At the DFT (PBEsol) level, a (101) film of Sr2BiF2 (about 8 Å thick (on the ordered crystal's own axes)) shows an electronic DOS in a window of about ±0.2 eV centered on the Fermi energy of 0.266 states/eV per atom.

At the SG4 level, the (110) surface of MgTaNi2 (P4/mmm) (4.3 Å film) shows an electronic DOS in a window of about ±0.2 eV centered on the Fermi energy of 0.772 states/eV per atom.

At the DFT (r2SCAN) level, the (110) surface plane of Ta-Ru compound Ta5Ru (P4/mmm) (film 9.1 angstroms in thickness) shows an electronic DOS in a window of about ±0.2 eV centered on the Fermi energy of 1.021 states/eV per atom.

At the SOGGA level, the (010) surface plane of Ti-W-Ir compound Ti6WIr5 (Cmmm) (film 12.9 angstroms in thickness) shows an electronic DOS in a window of about ±0.2 eV centered on the Fermi energy of 0.652 states/eV per atom.

According to DFT (r2SCAN), a (11-20) film of YScAu2Ga2 (about 9 Å thick, with Cu for the outermost Au) has an electronic DOS in a window of about ±0.2 eV centered on the Fermi energy of 0.518 states/eV per atom.

According to DFT (r2SCAN), a (100) film of Ti2In5 (about 10 Å thick) (remark: doubtful: the cells may be in different spin or electronic states, so their differences needn't come from the stated change) has an electronic DOS in a window of about ±0.2 eV centered on the Fermi energy of 0.830 states/eV per atom.

According to HSE03+SOC, the (110) surface plane of W-Mo-Al compound WMoAl2 (P4mm) (film 4.6 angstroms in thickness) has an electronic DOS in a window of about ±0.2 eV centered on the Fermi energy of 0.291 states/eV per atom.

At the hybrid DFT (HSE06) level, the (110) surface plane of Sc-Pt-Ag-Zn compound ScPtAgZn (F-43m) (film 11.3 angstroms in thickness) shows an electronic DOS in a window of about ±0.2 eV centered on the Fermi energy of 0.340 states/eV per atom.